Simulation summary

Calculations on gaseous AlH3(NCMe) (name: (acetonitrile)trihydridoaluminium) with ωB97M-V without VV10//ωB97X-D3(BJ) yield a net dipole moment of 8.46 D.
Calculations on thermal ALD of Mo on Mo(110) using Mo(CO)6 and N2H4 (doses: 10 Pa for 2 s then 100 Pa for 10 s, with 5 s purges) with a mean-field microkinetic model on optB88-vdW//rev-vdW-DF2 (worse than guessing on published processes) (remark: this model missed its lab check; the model has no sink for the precursor's carbon, so any that stays limits growth; saturation is unsure, as dense layers rebuild the surface; unlimited, CVD-like growth from an endless supply of gas, with solid C favoured; the precursor alone deposits more if its residues can form a compound) yield a net Mo growth per cycle at 300 °C of 4300 atoms/nm².